Calculated properties

KWF7 [Cmcm] was studied in r2SCAN meta-GGA, where its ΔEf equals -3.0 eV atom⁻¹.
Within r²SCAN+rVV10, trigonal Cr2S3 is found to have a volume per atom of 17 Å^3/atom.
Nb2V4ZnAl [Pmmm] was studied in r2SCAN meta-GGA, where its net magnetic moment μ equals 0.0 μB/atom.
Within r2SCAN meta-GGA, FeNi3Be4 [P4/mmm] is found to have a K0 of 187 GPa.
Within r2SCAN meta-GGA, LiLaSnP2 [R-3m] is found to have a volume per atom of 24 Å^3/atom.
Within DFT (PBE), Na2PtO3 [C2/c] is found to have a calculated band gap of 0.6 eV.
Within a test of r²SCAN's magnetic order (no splitting calculated), MnCuAs [Pnma] is found to have a HSE06 mean altermagnetic band splitting of 0.000 eV.
Hf3O4F4 [Cmmm] was studied in HSE06 hybrid DFT, where its calculated minimum direct energy gap equals 6.18 eV.
Within r²SCAN+rVV10, Tl4OCl2 [P4/mmm] is found to have a ΔEf of -0.9 eV atom⁻¹.
Within r2SCAN meta-GGA, Cs2S2O7 [Imm2] is found to have a ΔEf of -1.8 eV atom⁻¹.
Within r²SCAN+rVV10, Hg2P2Se6 [R-3] is found to have a net magnetic moment μ of 0.0 μB/atom.
Within rev-vdW-DF2, LuSBr [Pmmn] is found to have a density of 5.72 g cm⁻³. When LuSBr (Pmmn) is measured, the density is 5.67 g/cm³ (FeOCl type, X-ray density).
Within r2SCAN meta-GGA, Be2BP2 [P2/m] is found to have a ΔEf of 0.0 eV atom⁻¹.
anti-Ruddlesden–Popper Ca4As2O was studied in r2SCAN meta-GGA, where its volume per atom equals 23 Å^3/atom.
Within r2SCAN meta-GGA, Na3RuO4 [C2/m] is found to have a maximum spin polarization of the current over all directions of 0.0 %, a maximum altermagnetic spin splitting of 0.00 eV and an average altermagnetic (AM) splitting of opposite-spin bands of 0.000 eV.
Within r²SCAN+rVV10, Na3Zn2Bi3 [Cmcm] is found to have a smallest principal value of the plasma frequency tensor of 0.82 eV, an ωp (maximum over directions) of 1.29 eV, an rms electron velocity at the Fermi level of 3.85 10⁵ m/s, an electron mean free path–resistivity product λρ_0 of 172.4 10⁻¹⁶ Ω m², a ρ × λ (best axis) of 128.3 10⁻¹⁶ Ω m² and a ρ0λ along the worst transport axis of 259.2 10⁻¹⁶ Ω m².
Ba4O3I2 [Ibam] was studied in r2SCAN meta-GGA, where its ΔEf equals -2.6 eV atom⁻¹.
PtSnS [Pca2_1] was studied in DFT (PBE), where its ΔEf equals -0.6 eV atom⁻¹.
Within DD-RSH-CAM with spin-orbit coupling, Cs3InCl6 [P2_1/c] is found to have a calculated DD-RSH-CAM direct–fundamental gap difference Eg,dir − Eg of 0.14 eV.
BeIn2S4 [Fd-3m] was studied in r²SCANh, where its volume per atom equals 20 Å^3/atom.
Within HSE06 hybrid DFT, Cs2RbBiF6 [Fm-3m] is found to have a calculated minimum direct energy gap of 6.29 eV.
Na3Mn3BiP2 [C2/m] was studied in r2SCAN meta-GGA, where its calculated band gap equals 0.9 eV.
Within HSE06 hybrid DFT, K2Ba2OTe2 [I4/mmm] is found to have a volume per atom of 34 Å^3/atom.
Hg3BeTe2Cl4 [P6_3mc] was studied in r²SCAN+rVV10, where its net magnetic moment μ equals 0.0 μB/atom.